First-principles data

According to PBEsol on r²SCAN geometries, the point defect Cr_Nb in Nb2N [#162] has a Cr magnetic moment of 1.32 μB.

According to optB86b-vdW on r²SCAN geometries, the point defect Cr_Al in TiAl3 [#139] (lowest-energy inequivalent site) has a Cr magnetic moment of 2.36 μB.

According to optB86b-vdW on r²SCAN geometries, chromium diffusing by the vacancy mechanism in TiSi [#62] (substituting for Ti, with an Ti vacancy partner, cell setting b < c < a) has a μ(Cr) in the lowest-energy state of 1.16 μB.

At the PBEsol on r²SCAN geometries level, the point defect Cr_Ta in Ta [#136] (lowest-energy inequivalent site) shows a Cr magnetic moment of 0 μB.